{"formula": "hafnon (HfO4Si)", "case": "phosphorus dopant on a silicon site, charge 0, spin 1/2, about C2 symmetry, nucleus: O with 1 P at 1.68 Å and 2 Hf at 2.12 to 2.17 Å, 1.68 Å from the atom with the most spin, mean of 2 alike", "xc": "r²SCAN on HSE06 geometries", "remark": "this charge is never the stable one; in a test radical the isotropic part was over 25% off the all-electron value", "isotropic ¹⁷O hyperfine constant A_iso [MHz]": -154, "anisotropic part b of the ¹⁷O hyperfine interaction (A∥ = a_iso + 2b) [MHz]": -27.2}
{"formula": "clean (0001) facet of Ru", "case": "reaction Ru(chd)(CO)3 → C9H7O3Ru* + H* (by C-H scission; Ru(chd)(CO)3 = tricarbonyl(1,3-cyclohexadiene)ruthenium) at a full inhibitor layer of butanal (bound by butanal → C4H7O* + ½ H2; 3.8 per nm²), less one molecule per cell,, in-plane cell area 1.57 nm²", "xc": "r²SCAN+rVV10", "remark": "not checked against measurements; the inhibitors move aside, over an unknown barrier", "ΔEr for forming the adsorbed products from the non-interacting reactants [eV]": -1.56}
{"formula": "monoclinic P21/c ZrO2 co-doped with Ga (6.25%) and V (6.25%) on the cation sublattice", "case": "0 GPa, Zr28Ga2V2O64 quasirandom supercell, single configuration", "xc": "DFT (LDA)", "remark": "not checked against measurements", "average high-frequency dielectric constant ε∞": 5.53}
{"formula": "alpha-Al2O3", "sg": "R-3c", "case": "vacancy of Al, charge +3, spin 2, about C1 symmetry, nucleus: O with 3 Al at 1.84 to 1.94 Å, 2.73 Å from the atom with the most spin", "xc": "r²SCAN on HSE06 geometries", "remark": "a lower, rearranged state exists; the state is in doubt; the ground state is unsure", "oxygen-17 quadrupole coupling constant (QCC) [MHz]": -9.39, "atomic spin population (Voronoi partitioning) [electrons]": 0.631}
{"formula": "polar o-phase (Pca21) ZrO2 (111) film with 5 layers of metal ions and vacuum on both sides", "case": "bulk polarization along c, 1×2 supercell, OH⁻ on the positive termination and H⁺ on the negative one, each at a coverage of 1 per 92 Å² cell", "xc": "r²SCAN+rVV10", "remark": "not checked against measurements", "relative polar displacement (film center/bulk, along P_bulk) [%]": 89, "magnitude of the cation off-centring relative to the anions, parallel to the surface, at the centre of the film [Å]": 0.227, "surface-normal component of the polar displacement at mid-thickness (cations vs. anions, toward the positive face) [Å]": 0.124}
{"formula": "an O vacancy with added NH near the interface of amorphous Al2O3 on amorphous InGaZnO4", "case": "0.2 Å into the amorphous InGaZnO4 from interface 1", "xc": "DFT-HSE06", "remark": "one site in one model; the passivant doesn't stay bonded at the defect; this method missed its lab check", "Fermi contact coupling of 14N at the atom carrying the most spin, charge state +4 [MHz]": 20.3}
{"formula": "alpha-quartz O2Si", "sg": "P3_221", "case": "selenium dopant on an oxygen site, charge -1, spin 1/2, about C1 symmetry, nucleus: Si with 3 O at 1.67 to 1.69 Å and 1 Se at 2.43 Å, with the most spin", "xc": "DD-PBE0 on HSE06 geometries", "remark": "this charge is never the stable one; the isotropic part lacks core polarization", "A_iso(²⁹Si) [MHz]": -1091, "axial component b of the ²⁹Si hyperfine tensor (A∥ = a + 2b) [MHz]": -40.7}
{"formula": "antiphase boundary on (1 0 0) with displacement vector 1/3[0 0 1] in C11b WSi2", "xc": "DFT-r2SCAN", "remark": "not checked against measurements", "antiphase boundary energy γ_APB [J m⁻²]": 2.399}
{"formula": "partially F-substituted Si(100)-(2×1):Cl (one Cl per dimer atom, 6.8 Cl nm⁻² exchanged for F)", "case": "reaction Cl(surface) + HF(g) → F(surface) + HCl(g), 1.18 nm² slab cell", "xc": "RPA@PBEsol//r²SCAN+rVV10", "remark": "r2SCAN+rVV10 missed its lab check on metals", "average reaction energy from zero to this coverage [eV]": -0.15}
{"formula": "clean (110) facet of W", "case": "tetrakis(dimethylamido)hafnium adsorbed on a full inhibitor layer of 1,2,4-triazole (bound by triazole → C2H3N3*; 2.7 per nm²), at a gas pressure of 10 Pa, in a 1.48 nm² simulation cell", "xc": "transition-state theory on rev-vdW-DF2//r²SCAN+rVV10", "remark": "not checked against measurements; with estimated vibrations", "log10 θ_mol,eq (fractional, non-reactive) at 250 °C": -7.8}
{"formula": "AlB4Lu", "sg": "Cmmm", "case": "r²SCAN meta-GGA geometry, axes labelled b, a, c from longest to shortest", "xc": "PBEsol + Boltzmann transport with a constant relaxation time", "remark": "the same calculation in r2SCAN missed its lab check on Hall coefficients for a constant mean free path; so anisotropic that a polycrystal's value can lie far from the mean", "ordinary Hall coefficient R0 at 295 K in a weak field parallel to a (negative for electron-like carriers) [×10⁻¹⁰ m³/C]": -0.708, "ordinary Hall coefficient for B ∥ b and ωcτ ≪ 1 at 295 K (RH < 0 for electrons) [×10⁻¹⁰ m³/C]": 2.95, "ordinary part of the weak-field Hall coefficient at 295 K for H//c (RH < 0 if electron-like) [×10⁻¹⁰ m³/C]": -6.24, "orientationally averaged weak-field ordinary Hall coefficient at 295 K [×10⁻¹⁰ m³/C]": -1.33}
{"formula": "gaseous CH4⁺", "case": "doublet, cation of: methane", "xc": "ωB97X-D3(BJ)", "Hirshfeld charge of the carbon atom [e]": 0.20, "algebraically smallest Hirshfeld charge of an individual hydrogen atom [e]": 0.15, "highest net charge on an individual hydrogen atom from Hirshfeld population analysis [e]": 0.24, "Hirshfeld atomic spin population of carbon": 0.63, "min. Hirshfeld spin on one H atom": 0.03, "highest Hirshfeld atomic spin density on any H atom": 0.16}